LAK on r2SCAN geometries predicts that an O atom (bonded to 2 Ga and 1 Zn; 2.97 Å from the defect) at interstitial H (charge -1; as a hydroxyl; nearest metals Zn at 2.5 Å, Ga at 2.5 Å, Zn at 2.5 Å, Ga at 2.6 Å and Ga at 3.0 Å) in a-Ga-Zn-O (cation ratio Ga:Zn = 1:1) (remark: such values missed their lab check; a learned potential made the glass; metals trap two of the electrons; includes a lasting rearrangement of the glass) has a quadrupole coupling C_Q of ¹⁷O of 4.74 MHz.
HSE06 on r2SCAN geometries gives an O atom (bonded to 3 In and 1 Zn; 2.87 Å from the defect) at interstitial H (charge +1; as a hydroxyl; nearest metals Zn at 2.4 Å, In at 2.6 Å, In at 2.7 Å, Zn at 2.9 Å and Zn at 3.0 Å) in amorphous InGaZnO_x (In/Ga/Zn molar ratio 1/1/2) (remark: such values missed their lab check; a learned potential made the glass) a quadrupole coupling C_Q of ¹⁷O of -2.39 MHz.
LAK on r2SCAN geometries predicts that an O atom (bonded to 2 In and 2 Zn; 2.61 Å from the defect) at an O vacancy holding two H (charge 0; as two H on metals; the missing O was bonded to 3 In and 1 Zn; nearest metals In at 2.0 Å, In at 2.1 Å, Zn at 2.5 Å, In at 2.6 Å and Zn at 3.2 Å) in amorphous InGaZnO_x (In/Ga/Zn molar ratio 2/1/3) (remark: such values missed their lab check; a learned potential made the glass; the sign means little, as η is near 1) has a quadrupole coupling C_Q of ¹⁷O of 2.80 MHz.
HSE06 on r2SCAN geometries predicts that an O atom (bonded to 2 In and 1 Ga; 2.37 Å from the defect) at interstitial H (charge +1; as a hydroxyl; nearest metals Ga at 2.4 Å, In at 2.6 Å, Ga at 2.7 Å, Zn at 2.9 Å and Ga at 3.2 Å) in amorphous InGaZnO_x (In/Ga/Zn molar ratio 1/3/2) (remark: such values missed their lab check; a learned potential made the glass) has a quadrupole coupling C_Q of ¹⁷O of 3.86 MHz.